Computed values

Calculations on Zr6TeSSe10 [P1, #1] with rev-vdW-DF2 (remark: doubtful: the gap is so narrow that the bands may be crossed or inverted) yield a calculated band gap of 0.1 eV.